Calculated properties

Ba3SrZn2O6 in C2; GGA-PBEsol; volume: 16.6 Å³/atom
Cu2Pt in P-3m1; GGA-PBEsol; density of states within about 0.2 eV of the Fermi level: 0.343 states/eV per atom; mean Fermi velocity: 8.481 10⁵ m/s; shear modulus (Hill average): 77.82 GPa; Young's modulus (Hill average): 207.5 GPa; elastic constant C11: 359.6 GPa; elastic constant C12: 147.6 GPa
In5N3As2 in R3m; GGA-PBEsol; formation energy: 0.11 eV/atom
HfZrSiP in P-6m2; PET-MAD-S 1.6 (machine-learned potential); bulk modulus: 129 GPa